At the HSE level, Cl on O's site in amorphous InGaZnO4 of low density (5.53 g/cm³) (at an O site originally bonded to Zn at 2.07 Å, In at 2.09 Å, In at 2.15 Å, Zn at 2.17 Å) (remark: a learned potential made the glass; not checked against measurements; one site in one model) shows an O vacancy filling energy relative to ½Cl2 (q = 0 empty, q = +1 filled, E_F at the CBM, negative if exothermic) of -1.49 eV and an O vacancy filling energy relative to ½Cl2 (q = +2 empty, q = +1 filled, E_F at the CBM, negative if exothermic) of -1.78 eV.